1. τ-manganese aluminum in P4/mmm, (100) facet, Mn-terminated, with Al beneath and, on the other side, Al-terminated, with Mn beneath: DFT-r2SCAN mean surface energy 1.87 J/m², mean tensile surface stress averaged over directions 1.2 N/m
2. Ag$_2$Al$_2$S$_3$Se in C2, (20-1) facet, Ag-terminated, with S beneath and, on the other side, S-terminated, with Al beneath: DFT-r2SCAN mean surface energy 0.50 J/m², mean tensile surface stress averaged over directions -0.1 N/m
3. SrZn$_2$ in Imma, (110) facet, Sr-terminated, with Zn beneath and, on the other side, Zn-terminated, with Zn beneath: DFT-r2SCAN mean surface energy 0.86 J/m², mean tensile surface stress averaged over directions 0.2 N/m
4. Nb$_6$PdRh in Pm-3, (110) facet, RhPd-terminated, with 2 Nb beneath and, on the other side, terminated by 2 Nb, with 2 Nb and 2 Nb beneath: DFT-r2SCAN mean surface energy 2.68 J/m², mean tensile surface stress averaged over directions 2.2 N/m
5. Fe2TiAl in Fm-3m, (100) surface, ending in 2 Fe over TiAl and, on the other side, ending in TiAl over 2 Fe: DFT-r2SCAN mean surface energy 2.10 J/m², mean tensile surface stress averaged over directions 2.8 N/m
6. NiSbTe in Pmn21, (011) surface, ending in Te over Sb and, on the other side, ending in Sb over 2 Ni: DFT-r2SCAN mean surface energy 0.56 J/m², mean tensile surface stress averaged over directions 1.5 N/m
7. CoCr$_2$GaO$_6$ in R3, (11-20) facet, O-terminated, with 2 O beneath: r2SCAN+U mean surface energy 1.72 J/m², filled surface states above valence top 0.53 eV, empty surface states below conduction bottom 0.58 eV, mean tensile surface stress averaged over directions 0.6 N/m
8. BaPt$_5$ in P6/mmm, (10-10) facet, BaPt-terminated, with Pt beneath and, on the other side, Pt-terminated, with 2 Pt beneath: DFT-r2SCAN mean surface energy 1.46 J/m², mean tensile surface stress averaged over directions 1.3 N/m
9. Pd3In7 in Im-3m, (100) surface, ending in Pd over 4 In and, on the other side, ending in Pd4In4 over Pd: DFT-r2SCAN mean surface energy 1.03 J/m², mean tensile surface stress averaged over directions 0.3 N/m
10. Cu$_2$In$_2$SSe$_3$ in C2, (110) facet, Cu-terminated, with Se beneath and, on the other side, Se-terminated, with In beneath: DFT-r2SCAN mean surface energy 0.43 J/m², mean tensile surface stress averaged over directions 0.2 N/m
11. Ir$_2$S$_4$Zn in Fd-3m, (100) facet, terminated by a half-occupied layer of Zn, with 2 S beneath: DFT-r2SCAN mean surface energy 1.12 J/m², filled surface states above valence top 0.44 eV, empty surface states below conduction bottom 0.21 eV, mean tensile surface stress averaged over directions -0.3 N/m
12. InScY$_{14}$ in P4/mmm, (001) facet, terminated by 4 Y, with Y$_2$ScIn beneath and, on the other side, terminated by 4 Y, with 4 Y and Y$_2$ScIn beneath: DFT-r2SCAN mean surface energy 0.95 J/m², mean tensile surface stress averaged over directions 0.4 N/m